Simulation summary

HZnOF [Pnma, No. 62], [100]–[010] shear strain: +3% | PBEsol | computed E_g: 2.6 eV [observed: unstrained HZnOF (Pna21): optical gap = 3.6 eV (298 K, direct transition assumed in Tauc analysis, UV-Vis Tauc plot)]